Simulation summary

| compound | symmetry | system | functional | remark | γ_surf [J m⁻²] | experimental value |
|---|---|---|---|---|---|---|
| (010)-oriented CoNiGeSi surface | Pmc2₁, No. 26 | 5.8 Å thick film | GGA-PBE | doubtful: it includes the strain energy of another functional's geometry | 2.32 | - |
| (110)-oriented CoPd surface | Pmmm, No. 47 | 6.4 Å thick film | PET-OMat-S (machine-learned potential) | - | 1.52 | - |
| (010)-oriented Ca₂PdCd surface | Amm2, No. 38 | 6.2 Å thick film | revPBE | doubtful: it includes the strain energy of another functional's geometry | 0.55 | - |
| Ti3Sn | Cmcm | (001) surface, 4.7 Å film | r2SCAN+rVV10 | doubtful: it includes the strain energy of another functional's geometry | 1.86 | - |
| (112̄0)-oriented InGa₂P₂Sb surface | P3m1, No. 156 | 8.1 Å thick film | revPBE | doubtful: it includes the strain energy of another functional's geometry | 0.22 | - |
| (001)-oriented WGeSi surface | Cmcm, No. 63 | 6.9 Å thick film | DFT-LDA | - | 2.25 | - |
| (010)-oriented In₃GaTe₄ surface | P1̄, No. 2 | 20.9 Å thick film | PET-OMat-S (machine-learned potential) | - | 0.23 | - |
| (100)-oriented Co₂PtAl surface | I4/mmm, No. 139 | 9.1 Å thick film | DFT-LDA | doubtful: it includes the strain energy of another functional's geometry | 2.55 | - |
| (001)-oriented rutile titanium(IV) oxide surface | - | 14.6 Å thick film | GGA-PBE | doubtful: it includes the strain energy of another functional's geometry | 1.06 | TiO2 (rutile, P42/mnm): mean surface energy = 2.2 J/m² (surface enthalpy) |
| (100)-oriented Zr₄CAs₄ surface | I4/mmm, No. 139 | 7.0 Å thick film | GGA-PBE | doubtful: it includes the strain energy of another functional's geometry | 0.62 | - |
| (101̄0)-oriented alpha-zirconium surface | - | 8.3 Å thick film | GGA-PBE | doubtful: it includes the strain energy of another functional's geometry | 1.78 | Zr (α (hcp), P63/mmc): mean surface energy = 1.9 J/m² |
| chalcopyrite CuGaSe2 | I-42d | (110) surface, 5.9 Å film | r2SCAN meta-GGA | doubtful: it includes the strain energy of another functional's geometry | 0.40 | - |
| (001)-oriented Na₄IrO₄ surface | I4/m, No. 87 | 4.7 Å thick film | SevenNet-l3i5 (machine-learned potential) | - | 0.45 | - |
| (112̄0)-oriented Na₂PtC₂ surface | P3̄m1, No. 164 | 6.8 Å thick film | r2SCAN meta-GGA | - | 0.52 | - |
| (110)-oriented HfZrC₂ surface | P4/mmm, No. 123 | 9.4 Å thick film | GGA-PBEsol | doubtful: it includes the strain energy of another functional's geometry | 1.93 | - |
| PdIn | Pm-3m | (110) surface, 6.9 Å film | GGA-PBEsol | - | 0.95 | - |